Simulation summary

Formula	Symmetry	Case	Method	Average Sr-site bond length (4 nearest neighbors) [angstrom]
SrFI	P4/nmm	using the BaFI cell parameters	r²SCAN	2.594